{"compound": "Cr adatom on a freestanding 1T-phase HfS2 monolayer", "method": "HSE06 hybrid DFT", "remark": "such sites, shapes and spins missed their lab check", "separation between the Cr atom and its closest neighbour, S, for q = -1 [Å]": 2.34, "out-of-plane height of Cr above the monolayer's outer atomic plane in the -1 charge state [Å]": 0.93, "atomic charge of Cr by Bader partitioning, total charge -1 [e]": 0.88, "separation between the Cr atom and its closest neighbour, S, for q = -2 [Å]": 2.33, "out-of-plane height of Cr above the monolayer's outer atomic plane in the -2 charge state [Å]": 0.89, "atomic charge of Cr by Bader partitioning, total charge -2 [e]": 0.84}